Simulation summary

compound, case, theory, remark, result
the gas-phase ligand exchange NbBr5 + BCl3 → NbBr4Cl + BBrCl2, -, PW6B95-D3(BJ)//ωB97X-D3(BJ), not checked against measurements, enthalpy of the singlet transition state for step 2 of 2 relative to the separated reactants at 298 K 10.9 kJ/mol
the gas-phase ligand exchange Rh(hfac)(CO)2 + AlH(CH3)2 → RhH(CO)2 + Al(hfac)(CH3)2, hfac: hexafluoroacetylacetonate, ωB97M-V//ωB97X-D3(BJ), not checked against measurements, enthalpy of the singlet transition state for step 1 of 2 relative to the separated reactants at 298 K -30.9 kJ/mol
gas-phase ligand exchange MoO2(acac)2 + BCl3 → MoO2(acac)Cl + BCl2OC(CH3)(CHC(CH3)(O)), acac: acetylacetonate, ωB97M-V//ωB97X-D3(BJ), "not checked against measurements; part of the path wasn't followed, so the barrier may be higher", activation enthalpy ΔH‡ at 298 K relative to separated reactants (singlet pathway) 18.8 kJ/mol
gas-phase formation of WH4Cl and AlH2Cl from WH3Cl2 and AlH3 via ligand exchange, -, r2SCAN-D4//ωB97X-D3(BJ), "not checked against measurements; one step's saddle wasn't found in DFT; part of the path wasn't followed, so the barrier may be higher; strong spin-orbit coupling is left out", "transition-state enthalpy at 298 K relative to the separated reactants, doublet path, step 1 of 2 -144.8 kJ/mol"
gas-phase ligand exchange Ir(hfac)(CO)2 + Si2H6 → IrH(CO)2 + CF3C(O)CHC(CF3)OSiH2SiH3, hfac: hexafluoroacetylacetonate, PW6B95-D3(BJ)//ωB97X-D3(BJ), "not checked against measurements; DFT didn't confirm the whole path; part of the path wasn't followed, so the barrier may be higher", enthalpy of the singlet transition state for step 1 of 2 relative to the separated reactants at 298 K 59.1 kJ/mol
gas-phase formation of ReHF5 and BH2F from ReF6 and BH3 via ligand exchange, -, r2SCAN-D4//ωB97X-D3(BJ), not checked against measurements; strong spin-orbit coupling is left out, "transition-state enthalpy at 298 K relative to the separated reactants, doublet path, step 1 of 2 18.5 kJ/mol"
gas-phase reaction Ru(C2H5)Cp(CO)2 + Si(OH)(OSiH3)3 → Ru(C2H5)(OH)(CO)2 + Si(OSiH3)3(cyclo[CHCHCHCHCH]), second reactant: a molecular model of a lone silanol; surface modeled: silica, PBE0-D3(BJ)//ωB97X-D3(BJ), "not checked against measurements; another of the model's groups binds in the highest saddle, which may lie too low", enthalpy of the singlet transition state for step 2 of 2 relative to the separated reactants at 298 K 175.2 kJ/mol
PtH(CH3)(cod)(g) + SiH4(g) → PtH2(cod)(g) + SiH3CH3(g), "cod: 1,5-cyclooctadiene", PW6B95-D3(BJ)//ωB97X-D3(BJ), not checked against measurements, enthalpy of the singlet transition state for step 2 of 2 relative to the separated reactants at 298 K 84.5 kJ/mol